Simulation summary

compound; space group; system; theory; remark; result; experimental value
hexagonal Zn4Al3; P63/m; neutral Zn on the Al site, 28-atom cell, Al-rich; MS-PBEl; doubtful: it includes the strain energy of another functional's geometry; defect formation energy -0.15 eV; -
orthorhombic FeNi2(001); Cmcm; 7.0 Å film; HISS; doubtful: it includes the strain energy of another functional's geometry; surface energy 1.56 J/m²; -
tetragonal RuCo2NiAl4; P4/mmm; -; optB88-vdW; -; density of states within about 0.4 eV of the Fermi level 0.462 states/eV per atom; -
LaGaAl3; I4mm; (100) surface, 10.6 Å film; r²SCAN+rVV10+SOC; doubtful: it includes the strain energy of another functional's geometry; surface energy 1.13 J/m²; -
9R-barium ruthenate; R-3m; Rb at the Ba position (site 1 of 2), 11.1% Rb; r²SCAN+D3(BJ); -; density of states within about 0.4 eV of the Fermi level 0.585 states/eV per atom; -
La3Ta2N6; I4/mmm; (101) surface, 4.0 Å film; r²SCAN; -; density of states within about 0.2 eV of the Fermi level 0.483 states/eV per atom; -
AlCl3 (aluminum chloride); -; Sn at the Al position in a sheet, 1 in 8; LDA; -; electron affinity 5.90 eV; -
monoclinic Sr2Zr3O8(110); C2/m; 11.2 Å film; HISS; doubtful: it includes the strain energy of another functional's geometry; surface energy 1.09 J/m²; -
orthorhombic FeB4 (iron tetraboride); Pnnm; (001) face, 9.0 Å film; LDA; doubtful: it includes the strain energy of another functional's geometry; surface energy 2.91 J/m²; -
orthorhombic ordered Ga0.125Al0.875As; Pmm2; -; SevenNet-l3i5 (machine-learned potential); -; energy of formation -0.49 eV per atom; -
LaTiGe; P4/nmm; (100) surface, 4.1 Å film; HSE12s; -; work function 2.60 eV; -
rhombohedral RbK2SbBr6; R3; Se at the Br position (site 2 of 2), 1 in 18; HSE06; -; substitution energy 2.32 eV; -
hexagonal ScPd2Zn3; P6/mmm; -; HSE06; -; "density of states within about 0.4 eV of the Fermi level 0.458 states/eV per atom; shear modulus (Hill average) 43.48 GPa; Young's modulus (Hill average) 115.9 GPa; elastic constant C11 162.0 GPa; elastic constant C12 87.36 GPa; elastic constant C13 80.24 GPa"; -
rhombohedral SrNiO3 (strontium nickelate); R-3m; -; PBEsol; -; volume 10.8 Å³ per atom; -
A15 chromium(001); -; 12.9 Å film; PBEsol; -; surface energy 3.83 J/m²; Cr (bcc, Im-3m): mean surface energy 2.2 J/m²
tetragonal ZrPd7As2; I4/mmm; -; r²SCAN; -; energy of formation -0.57 eV per atom; -
La4Bi2AsN2; C2/m; (010) surface, 6.2 Å film; r²SCAN; -; density of states within about 0.2 eV of the Fermi level 0.220 states/eV per atom; -
cubic Cs2SiH6; Fm-3m; neutral H interstitial, 36-atom cell; HSE06; -; "theoretical widest gap near the Fermi level 2.407 eV; theoretical gap between filled and empty levels 0.752 eV; net spin moment of the cell 1 μB; largest spin moment on one atom 0.101 μB"; -
orthorhombic K2V2H3FCl4; Fmmm; -; r²SCAN; doubtful: it includes the strain energy of another functional's geometry; energy of formation -1.39 eV per atom; -
orthorhombic Zr5C4N; Immm; -; r²SCAN+SOC; doubtful: it includes the strain energy of another functional's geometry; energy of formation -1.29 eV per atom; -
triclinic CaGe2O5; -; Mg at the Ca position, 1 in 4; vdW-DF-C09; doubtful: it includes the strain energy of another functional's geometry; substitution energy 1.76 eV; -
orthorhombic Ba2Au2Sn; Immm; -; HSE06; doubtful: it includes the strain energy of another functional's geometry; energy of formation -0.73 eV per atom; -
monoclinic ordered W0.75Mo0.25S0.25Se1.75; Pm; neutral Se vacancy (site 2 of 7), 24-atom cell, from the pure elements; r²SCAN; doubtful: it includes the strain energy of another functional's geometry; defect formation energy 3.12 eV; -
monoclinic Ru2Si(100); C2/m; 4.9 Å film; PBEsol; -; surface energy 3.06 J/m²; -